DFT results

the reaction CHOH* → HCO* + H* on Ir(100); harmonic transition-state theory on optB88-vdW//rev-vdW-DF2 (remark: the same calculation in rev-vdW-DF2 missed its lab check on barriers); log10 kf(200 °C) in s⁻¹ 10.0; log10 kf(300 °C) in s⁻¹ 10.6; log10 kf(400 °C) in s⁻¹ 11.1; log₁₀(k_−1/s⁻¹), reverse step, per site with θ = 1 for each reacting adsorbate, T = 300 °C 5.6
the reaction SiF3CH3* → SiF2CH3* + F* on Si-terminated Mo5Si3(110); harmonic transition-state theory on r2SCAN+rVV10//rev-vdW-DF2 (remark: the same calculation in rev-vdW-DF2 missed its lab check on barriers); log10 kf(200 °C) in s⁻¹ 1.1; log10 kf(300 °C) in s⁻¹ 2.9; log10 kf(400 °C) in s⁻¹ 4.2; log₁₀(k_−1/s⁻¹), reverse step, per site with θ = 1 for each reacting adsorbate, T = 300 °C 2.2; base-10 logarithm of the reactive sticking coefficient at 300 °C -9.8
HI* → H* + I* on Al-terminated D0₂₃-ZrAl3(110); harmonic transition-state theory on r2SCAN+rVV10//rev-vdW-DF2 (remark: the same calculation in rev-vdW-DF2 missed its lab check on barriers); log10 kf(200 °C) in s⁻¹ 12.2; log10 kf(300 °C) in s⁻¹ 12.2; log10 kf(400 °C) in s⁻¹ 12.2; log₁₀(k_−1/s⁻¹), reverse step, per site with θ = 1 for each reacting adsorbate, T = 300 °C -4.7; base-10 logarithm of the reactive sticking coefficient at 300 °C -0.1
reaction Co(acac)2* → Co(acac)* + acac* on Co/Si-terminated CoSi(100) precovered with 10.2 H per nm², 1.56 nm² cell, acac: acetylacetonate; harmonic transition-state theory on rev-vdW-DF2 (remark: this method missed its lab check on clean surfaces' barriers; DFT didn't follow the whole path; may be too fast, as any rise to the separated fragments isn't counted); log10 kf(200 °C) in s⁻¹ -1.7; log10 kf(300 °C) in s⁻¹ 1.2; log10 kf(400 °C) in s⁻¹ 3.2; log10 γ (reaction probability per gas-phase collision with the surface, no blocking by the layer, 300 °C) -5.0
scission of Mo(C6H6)2* into Mo(C6H6)* and C6H6* on Si-terminated MoSi2 (112) in its tetragonal form, precovered with 4.8 CH3 per nm², slab area 1.65 × 10⁻¹⁴ cm² per cell; harmonic transition-state theory on RPBE//rev-vdW-DF2 (remark: the barrier may be too high, as the path starts above the reactants' lowest state; the layer rearranges into a higher form than its reference, and a lower one may exist; the path may rise further; only an estimate, as no saddle converged; may be too fast, as any rise to the separated fragments isn't counted; the reactant is unbound in this method, so this means little); log10 kf(200 °C) in s⁻¹ -13.3; log10 kf(300 °C) in s⁻¹ -9.0; log10 kf(400 °C) in s⁻¹ -5.9
N(CH3)3(ads) → CH3N(CH2)CH3(ads) + H(ads) on Al-terminated NiAl(100); harmonic transition-state theory on RPBE//rev-vdW-DF2; log10 kf(200 °C) in s⁻¹ 0.7; log10 kf(300 °C) in s⁻¹ 2.8; log10 kf(400 °C) in s⁻¹ 4.2; log₁₀(k_−1/s⁻¹), reverse step, per site with θ = 1 for each reacting adsorbate, T = 300 °C -3.1; base-10 logarithm of the reactive sticking coefficient at 300 °C -11.9
reaction Ti(N(CH3)2)3(Cp)* → Ti(cyclo[CCHCHCHCH])(N(CH3)2)3* + H* on Si-terminated C54-TiSi2(111); harmonic transition-state theory on rev-vdW-DF2 (remark: this method missed its lab check on barriers); log10 kf(200 °C) in s⁻¹ 2.9; log10 kf(300 °C) in s⁻¹ 4.6; log10 kf(400 °C) in s⁻¹ 5.8; base-10 logarithm of the reactive sticking coefficient at 300 °C -5.8
reaction Al(iPr-amd)(C2H5)2* → Al(iPr-amd)(C2H5)* + C2H5* on Al/Cu-terminated η2-CuAl(001) (axes b < c < a), iPr-amd: N,N'-diisopropylacetamidinate; harmonic transition-state theory on r2SCAN+rVV10//rev-vdW-DF2 (remark: the same calculation in rev-vdW-DF2 missed its lab check on barriers; the barrier may be too low, as DFT didn't follow the whole path); log10 kf(200 °C) in s⁻¹ 13.0; log10 kf(300 °C) in s⁻¹ 13.1; log10 kf(400 °C) in s⁻¹ 13.1; log₁₀(k_−1/s⁻¹), reverse step, per site with θ = 1 for each reacting adsorbate, T = 300 °C 1.4; base-10 logarithm of the reactive sticking coefficient at 300 °C 0.0